First-principles data

1. arsenic vacancy near the Al$_{2}$O$_{3}$/In$_{0.5}$Ga$_{0.5}$As(110) interface, 0.6 Å into the In0.5Ga0.5As from interface 1, the upper (110) face of In0.5Ga0.5As against Al2O3, at a site bonded to 1 Al + 2 Ga + 1 In, Fermi level at the VBM of In0.5Ga0.5As, against grey As: r²SCAN (remark: one site in one model; not checked against measurements) formation energy (q = +3) 1.84 eV, formation energy (q = +2) 1.50 eV, formation energy (q = +1) 0.86 eV, formation energy (q = 0) 1.11 eV
2. AlF* on Rh(100): RPBE//rev-vdW-DF2 (remark: the same calculation in rev-vdW-DF2 missed its lab check on binding energies) harmonic free energy of adsorption at 10 Pa and 200 °C -2.03 eV, harmonic free energy of adsorption at 10 Pa and 300 °C -1.79 eV, harmonic free energy of adsorption at 10 Pa and 400 °C -1.56 eV
3. (2×1)-reconstructed Si(100) surface with one H per dimer atom, to which 5.1 HF per nm² are then added, recoil ejection of H from the surface, outermost H atom with 1 H-Si bond to the surface, recoil along the outward surface normal, 1.18 nm² cell, 0 K: r²SCAN initial length of the H–Si bond to the surface 1.48 Å, QTAIM charge of the kicked H atom prior to the kick -0.60 e
4. amorphous La2Si2O7, reaction Si-O + H2S → Si-SH + H-O of one molecule with one Si-O bond, at one 1.61 Å bond picked for a low transition state, with the attacked Si bonded to 4 O, and the leaving O to 1 Si and 2 La at angles of 99° and 109° to the bond: transition-state theory on r²SCAN+rVV10 (remark: not checked against measurements; a learned potential made the glass; other bonds change too; includes the molecule's move from another atom, where it may react more easily; the attacked bond doesn't fully break; no tunnelling or back reaction) log10(A/s⁻¹) at 25 °C (ZPE term included in A) 14.4, log10(A/s⁻¹) at 400 °C (ZPE term included in A) 13.6, log10(A/s⁻¹) at 900 °C (ZPE term included in A) 13.4
5. bare GaAs (110) substrate, C atom (bonded to F and 2 C; one of 2 alike) of intact adsorbed hexafluorobutadiene, surface coverage 0.74 nm⁻²: r²SCAN on r²SCAN+rVV10 geometries Bader atomic charge q(C) in the electronic ground state 0.54 e, CLS_max − CLS_min for C 1s over like atoms (initial state) 0.11 eV
6. α-cristobalite SiO2(101) with 4.9 single silanols per nm², band of the umbrella of CH3 bonded to C (mixed with the wag of CH2 bonded to C and N; 8 modes per cell) at the reacting site after the step O-H* + Hf(NEt2)4 → O-Hf(NEt2)3* + HNEt2, 1.6 nm² cell: rev-vdW-DF2 (remark: such values missed their lab check in r2SCAN+rVV10; the product may have lower forms) intensity-weighted band center in the harmonic approximation 1344 1/cm
7. amorphous Ga-Zn oxide (Ga:Zn = 5:1), O atom (bonded to 2 Ga and 1 Zn; 3.24 Å from the defect) at an O vacancy holding one H (charge -1; as H on metal; the missing O was bonded to 3 Ga; nearest metals Ga at 1.6 Å, Ga at 2.1 Å, Ga at 2.2 Å, Zn at 3.2 Å and Ga at 3.6 Å): LAK on r²SCAN geometries (remark: such values missed their lab check; a learned potential made the glass; metals trap two of the electrons) C_Q(¹⁷O) 5.49 MHz
8. ZnInGaO$_{4}$ (R3m, rhombohedral), Ag on the In site (Ag$_\text{In}$), ordered model, q = 0, 2 unpaired e⁻, defect density 1e20 cm⁻³, orientational average: r²SCAN + T-matrix and Boltzmann transport (remark: this method missed its lab check; leaves out scattering by the defect's spin or reorientation; the change in the bonds probably reaches beyond the atoms calculated; the real, disordered material conducts heat much less well) κ$_{L}$ (300 K, defect mass perturbation only) 24.0 W/(m K), κ$_{L}$ (300 K, defect IFC perturbation only) 22.9 W/(m K)